Computed values

At the DFT (PBEsol) level, NbMo2(10-10) surface [P-3m1] (film 3.9 angstroms in thickness) shows a surface energy of 3.09 J/m2.
According to DFT-LDA, the (110) surface of TiVO4 [I41md] (11.4 Å film) (remark: doubtful: it includes the strain energy of another functional's geometry) has a surface energy of 1.06 J/m2.
At the r2SCAN meta-GGA level, RbMgSb(100) surface [P4/nmm] (film 12.1 angstroms in thickness) shows a surface energy of 0.45 J/m2.
At the DFT (PBEsol) level, tetragonal caesium perrhenate(001) surface [I41/amd] (film 11.0 angstroms in thickness) shows a surface energy of 0.12 J/m2.